DFT results

Compound	Symmetry	System	Theory	Remark	Result
rhombohedral germanium telluride	-	Te antisite on the Ge site	r2SCAN+rVV10 with HSE06 band edges	further charges may be stable	emission width at 300 K (electron capture at charge +1) 0.22 eV
NdNiAl₄	Cmcm	neutral Nd vacancy, Nd-rich	r²SCAN	-	defect formation energy 3.55 eV